Computed values

Task: estimate the r²SCAN result for the B_Ge–H complex near the Ge(001)/GeO₂ interface (Ge side of interface 1, d = 3.6 Å) (remark: one site in one model; not checked against measurements).
Answer: passivation reaction energy (negative if exothermic) exchanging atoms with H2 molecules (Fermi level at mid-gap of Ge) 0.51 eV

Task: estimate the HSE result for the Au_Si–H complex near the Si(001)/Si₄O₅N₂ interface (Si side of interface 1, d = 3.4 Å) (remark: one site in one model; not checked against measurements).
Answer: passivation reaction energy (negative if exothermic) exchanging atoms with H2 molecules (Fermi level at mid-gap of Si) -0.15 eV

Task: estimate the r²SCAN result for C on O's site with added H near the interface of amorphous Al2O3 on β-Ga2O3(-201) (3.4 Å into β-Ga₂O₃ from interface 1) (remark: one site in one model; includes a wider rearrangement of the stack; an unsure charge correction; its depth differs with its charge; not checked against measurements).
Answer: passivation reaction energy (negative if exothermic) exchanging atoms with H2 molecules (Fermi level at mid-gap of β-Ga2O3) -0.32 eV

Q: What does HISS give for a vacant O site with hydrogen introduced, located close to where amorphous Al₂O₃ meets the (001) face of bixbyite In₂O₃ (0.0 Å from interface 2 on the amorphous Al₂O₃ side) (remark: one site in one model; includes a wider rearrangement of the stack; a lower structure may be missing; the passivant doesn't stay bonded at the defect; not checked against measurements)?
A: The passivation reaction energy (negative if exothermic) exchanging atoms with H2 molecules (Fermi level at mid-gap of bixbyite In2O3) is -1.91 eV.

Q: What does HISS give for In on Si's site with added H near the interface of pseudomorphic Si0.75Ge0.25 on Si(001) (3.4 Å into the Si0.75Ge0.25 from interface 1) (remark: one site in one model; not checked against measurements)?
A: The passivation reaction energy (negative if exothermic) exchanging atoms with H2 molecules (Fermi level at mid-gap of Si0.75Ge0.25) is 0.46 eV.

Q: What does r²SCAN give for the Si vacancy plus 3 H near the interface of SiO₂ on Si(001), structural model 2 (Si side of interface 1, d = 2.7 Å) (remark: one site in one model; includes a wider rearrangement of the stack; not checked against measurements)?
A: The passivation reaction energy (negative if exothermic) exchanging atoms with H2 molecules (Fermi level at mid-gap of Si) is -1.89 eV.

Task: estimate the HSE result for the B_Si–H complex near the Si(001)/Si₃N₄ interface (Si side of interface 1, d = 9.3 Å) (remark: one site in one model; not checked against measurements).
Answer: passivation reaction energy (negative if exothermic) exchanging atoms with H2 molecules (Fermi level at mid-gap of Si) 0.39 eV

Q: What does r²SCAN give for the H-decorated V_O near the interface of SiO₂ on Si₀.₇₅Ge₀.₂₅(001) strained to match Si (within Si₀.₇₅Ge₀.₂₅, 0.3 Å from interface no. 1) (remark: one site in one model; not checked against measurements)?
A: The passivation reaction energy (negative if exothermic) exchanging atoms with H2 molecules (Fermi level at mid-gap of Si0.75Ge0.25) is 0.48 eV.

Task: estimate the r2SCAN+rVV10 result for an O dangling bond (backed by one Al and one H) with added H near the interface of amorphous Al2O3 on monolayer WSe2 (0.8 Å from interface 2 on the amorphous Al₂O₃ side) (remark: one site in one model; a lower structure may be missing; not checked against measurements).
Answer: passivation reaction energy (negative if exothermic) exchanging atoms with H2 molecules (Fermi level at mid-gap of monolayer WSe2) -0.85 eV

Task: estimate the r²SCAN result for near-interfacial V_O defect with one H atom added, a-La₂O₃ on a-SiO₂ (6.0 Å from interface 1 on the amorphous SiO₂ side) (remark: one site in one model; not checked against measurements).
Answer: passivation reaction energy (negative if exothermic) exchanging atoms with H2 molecules (Fermi level at mid-gap of amorphous La2O3) 0.59 eV

Task: estimate the r²SCAN result for S on N's site with added H near the interface of SiO2 on the polar faces of GaN (3.9 Å into the GaN from interface 1, the Ga face, (0001), of GaN against SiO2) (remark: one site in one model; not checked against measurements).
Answer: passivation reaction energy (negative if exothermic) exchanging atoms with H2 molecules (Fermi level at mid-gap of GaN) 1.14 eV

Task: estimate the HSE result for indium vacancy with 3 incorporated hydrogen atoms near the interface of amorphous HfO₂ on amorphous In₂O₃ (3.0 Å from interface 1 on the amorphous In₂O₃ side) (remark: one site in one model; includes a wider rearrangement of the stack; an unsure charge correction; not checked against measurements).
Answer: passivation reaction energy (negative if exothermic) exchanging atoms with H2 molecules (Fermi level at mid-gap of amorphous In2O3) -7.66 eV

Q: What does HISS give for N_O + H near the interface of amorphous HfO₂ on amorphous InGa₃Zn₂O₈ (2.3 Å from interface 1 on the amorphous InGa₃Zn₂O₈ side) (remark: one site in one model; includes a wider rearrangement of the stack; its depth differs with its charge; the passivant doesn't stay bonded at the defect; not checked against measurements)?
A: The passivation reaction energy (negative if exothermic) exchanging atoms with H2 molecules (Fermi level at mid-gap of amorphous InGa3Zn2O8) is -1.70 eV.

Task: estimate the HISS result for an O dangling bond (backed by one Si) with added H near the interface of amorphous SiO2 on monolayer MoS2 (1.5 Å from interface 1 on the amorphous SiO₂ side) (remark: one site in one model; a lower structure may be missing; the same calculation in HSE06 missed its lab check).
Answer: passivation reaction energy (negative if exothermic) exchanging atoms with H2 molecules (Fermi level at mid-gap of monolayer MoS2) -2.38 eV

Task: estimate the HISS result for V_O+H near the interface of the HfO₂/SiO₂/Si(001) stack (model 2) (a-SiO₂, 1.0 Å from interface 1 = upper Si(001) surface in contact with SiO₂) (remark: one site in one model; not checked against measurements).
Answer: passivation reaction energy (negative if exothermic) exchanging atoms with H2 molecules (Fermi level at mid-gap of Si) -0.03 eV

Q: What does HSE give for P on Si's site with added H near the interface of nitrided SiO2 on the polar faces of 4H-SiC (interface 1 of nitrided SiO₂ on Si-face 4H-SiC (0001), 5.8 Å into the 4H-SiC) (remark: one site in one model; not checked against measurements)?
A: The passivation reaction energy (negative if exothermic) exchanging atoms with H2 molecules (Fermi level at mid-gap of 4H-SiC) is 2.13 eV.